Computed values

Calculations on LiSc3Sb4 (Pm-3m) with r2SCAN meta-GGA yield a cell volume per atom of 25.2 Å³/atom.
With r2SCAN+rVV10, we obtain for Ga4Ge (R-3m) (NSP calculation) a cell volume per atom of 17.9 Å³/atom.
With r2SCAN+rVV10, we obtain for Sc2SbTe (R-3m) a cell volume per atom of 25.2 Å³/atom.
Calculations on Ni4ScIn6SnO16 (P2/m) with r2SCANh yield a cell volume per atom of 12.3 Å³/atom.